r²SCAN with the gap of G0W0 from r²SCAN, with independent particles predicts that tetragonal CuAlSi$_2$As$_4$ in I-4, no. 82 (gap: G0W0, wavelength: 365, period: 100, width: 30, height: 150) has an optical constant n of the film at a wavelength of 365 nm of 3.77 and a film k at 365 nm of 1.85.